DFT results

Q: What does r2SCAN give for RuScSr$_2$O$_6$ (space group No. 12)?
A: The magnetic moment per atom is 0.00 μB per atom.

Task: estimate the r2SCAN+rVV10 result for InGeSe (space group No. 166).
Answer: phonon thermal conductivity along the c axis at 300 K from r2SCAN Boltzmann transport calculations 1.93 W/(m K), Λ at κ$_{cum}$/κ$_L$ = 0.5 (r2SCAN phonon BTE, 300 K) 94.8 nm, four-phonon scattering fraction for heat-carrying modes at 300 K from the Boltzmann transport equation with r2SCAN 12.9 % and increase in lattice thermal conductivity on isotopic purification at 300 K (dispersion-corrected r2SCAN) 4.5 %

Task: estimate the r2SCAN+rVV10 result for HgRu$_2$Y$_3$ (space group No. 123).
Answer: atomic volume 21.2 Å³ per atom

Q: What does r2SCAN, from the optical spectrum give for Rh$_3$Mg$_2$Pa (space group No. 65)?
A: The Drude plasma frequency is 3.22 eV.

Task: estimate the r2SCAN result for CaZn3O4 (space group Cm).
Answer: ΔH$_f$ -1.93 eV/atom

Q: What does r2SCAN give for the (001) Ga$_4$CoSr surface (space group No. 51) (without spin polarization)?
A: The surface energy σ is 0.83 J/m^2.

Task: estimate the r2SCAN+rVV10 result for the (11-20) surface of CdGa4As4Se (space group R3m).
Answer: surface energy σ 0.74 J/m^2

Task: estimate the harmonic phonons in HSE06 (as a correction to r2SCAN's) result for Ga$_2$SrB$_2$O$_7$ (space group No. 63).
Answer: 1D u$_{rms}$ (O, 298 K, HSE06) 0.102 Å and centroid of the O partial phonon DOS (HSE06) 510 cm-1

Task: estimate the r2SCAN result for Al$_2$Ca$_3$O$_6$ (space group No. 1).
Answer: high-frequency dielectric constant ε$_∞$ (r2SCAN) 2.80

Task: estimate the derived from AMSET without the carriers' screening of phonons (r2SCAN's bands fitted to HSE06's, with spin-orbit coupling), and from the phonons' Boltzmann equation (r2SCAN+rVV10) result for Li2SrGeTe4 (space group I-42m).
Answer: figure of merit zT at 600 K and optimal hole doping, with κ$_l$ scaled from its 300 K value 0.293

Task: estimate the r2SCAN result for Sn$_5$Pd$_3$Y$_2$ (space group No. 36).
Answer: atomic volume 22.0 Å³ per atom

Q: What does r2SCAN+U give for TaFeLaCaO$_6$ (space group No. 7) (remark: without LO-TO splitting)?
A: The highest optical phonon frequency at Γ is 765 cm-1.

Task: estimate the HSE06 result for SnHgTeO$_6$ (space group No. 163).
Answer: theoretical VBM–CBM gap 2.09 eV

Q: What does r2SCAN give for CaPtSb (space group Pnma)?
A: The magnetic moment per atom is 0.00 μB per atom.

Task: estimate the r2SCAN result for Bi$_2$Ba$_5$O$_2$ (space group No. 123).
Answer: ΔH$_f$ -1.90 eV/atom

Q: What does at 0 K, r2SCAN+rVV10 give for zinc-blende GaAs?
A: The largest clamped electro-optic coefficient is 2.50 pm/V, the constant-strain EO figure of merit n³r in the most favorable direction is 97.1 pm/V and the maximum clamped EO figure of merit n³r/ε$_r$ (ε$_r$ in the field direction) is 7.27 pm/V.

Task: estimate the HSE06 result for Au$_3$PSe$_2$S$_2$ (space group No. 31).
Answer: theoretical E$_g$ (direct) 1.70 eV

Task: estimate the Boltzmann equation in r2SCAN result for YAlGeO5 (space group Pbam).
Answer: off-diagonal fraction κ$_{OD}$/κ$_L$ at 300 K (BTE, r2SCAN) 5.78 %, κ$_L$ anisotropy (max/min) at 300 K from the r²SCAN phonon BTE 1.32, smallest eigenvalue of the κ$_L$ tensor at 300 K (r2SCAN-BTE) 9.25 W/(m K), mean fractional phonon linewidth at T = 300 K from r²SCAN Boltzmann transport calculations 1.24 % and mean phonon thermal conductivity at 300 K calculated with the r2SCAN functional 10.89 W/(m K)

Task: estimate the r2SCAN+rVV10 result for the (210) surface of Ca3PbSe4 (space group Pm-3m).
Answer: surface energy σ 0.69 J/m^2

Q: What does r2SCAN give for the (201) Ti$_4$HfN$_4$ surface (space group No. 12)?
A: The surface energy σ is 1.75 J/m^2.

Task: estimate the r2SCAN+U result for Cr$_3$AlLi$_4$O$_8$ (space group No. 10) (remark: without scattering by spins).
Answer: a-axis lattice thermal conductivity κ$_{lat}$ at 300 K (r2SCAN+U, phonon BTE) 14.62 W/(m K), lattice thermal conductivity along the b axis at 300 K (BTE, r2SCAN+U) 13.83 W/(m K), phonon thermal conductivity in the c direction at 300 K from the BTE with r2SCAN+U force constants 7.64 W/(m K), maximum directional κ$_L$ at 300 K from the r2SCAN+U phonon Boltzmann transport equation 14.63 W/(m K) and average lattice thermal conductivity of the isotopically pure crystal at 300 K (BTE, r2SCAN+U) 11.81 W/(m K)

Task: estimate the r2SCAN result for the (310) ordered Cd$_{0.25}$Zn$_{0.75}$S surface (space group No. 215).
Answer: surface energy σ 0.72 J/m^2

Q: What does HSE06 give for PrP3O9·5H2O (space group P-1) (remark: 4f levels left out)?
A: The theoretical E$_g$ (direct) is 7.48 eV.

Task: estimate the r2SCAN result for Ga2SiS (space group I-42d) (temperature: 600, carriers: holes, doping: 19).
Answer: AMSET hole mobility along the second-best axis at 600 K 22 cm2/V·s, fraction of hole scattering due to polar phonons in the pure crystal at 600 K 87 %, intrinsic hole–polar-phonon scattering rate at 600 K 87.8 per ps, AMSET-calculated mobility at 600 K for a hole concentration of 10¹⁹ cm⁻³ 17 cm2/V·s, AMSET-predicted p-type electrical conductivity at a carrier density of 10¹⁹ cm⁻³ and T = 600 K 28 S/cm and maximum p-type power factor along the best axis at 600 K from AMSET 55.2 μW/(cm K²)

Task: estimate the r2SCAN+U result for Cu$_2$CaO$_4$ (space group No. 88).
Answer: bulk modulus K 131 GPa

Q: What does r2SCAN+rVV10 give for Ag$_2$Mg$_3$ (space group No. 139)?
A: The ΔH$_f$ is -0.16 eV/atom.

Q: What does the Boltzmann equation for a metal (r2SCAN, scaled by Ziman's formula, with PBEsol's spin-orbit correction) give for HgTi$_2$N (space group No. 194)?
A: The phonon-limited resistivity at 77 K from the Ziman formula (r2SCAN, including any spin-orbit correction) is 2.25 μΩ cm.

Task: estimate the r2SCAN+U result for GdTiTaO6 (space group P312).
Answer: atomic volume 12.7 Å³ per atom

Q: What does r2SCAN give for PtSc$_4$Te (space group No. 62)?
A: The root-mean-square Fermi speed ⟨v_F²⟩^(1/2) is 2.34 10⁵ m/s, the intraband plasma frequency for a-axis polarisation is 1.01 eV, the ω$_p$,b is 3.48 eV and the plasma frequency ω$_p$ along c is 1.03 eV.

Q: What does HSE06 give for SnSr$_2$O$_4$ (space group No. 138)?
A: The high-frequency dielectric constant ε$_∞$ is 3.49, the lowest zone-centre optical mode frequency is 54 cm-1 and the wavenumber of the highest vibrational mode at the Brillouin zone center with TO–LO splitting is 761 cm-1.

Q: What does DD-RSH-CAM with spin-orbit coupling give for Lu$_2$Pb$_2$O$_7$ (space group No. 227)?
A: The theoretical VBM–CBM gap is 2.93 eV.

Task: estimate the r2SCAN result for Ruddlesden–Popper Ru$_2$Sr$_3$O$_7$ (space group No. 139).
Answer: lowest plasma energy E$_p$ over electric-field directions 0.19 eV, principal plasma energy ratio ħω_p,mid/ħω_p,max 1, planar-surface α$_s$ 64 %, visible light transmittance of a film 10 nm thick 92 %, localised surface plasmon Q factor (−ε$_1$/ε$_2$) for 633 nm light 0.00 and reflectance (633 nm) 7 %